DFT results

HfTiSi4 in F222, -2.4% biaxial strain in the (001) plane | DFT-r2SCAN | volume 14.4 A^3/atom
Ga5P2AsSb2 in I-4m2, -1% biaxial strain in the (001) plane | PET-MAD-S 1.6 (machine-learned potential) | volume 23.7 A^3/atom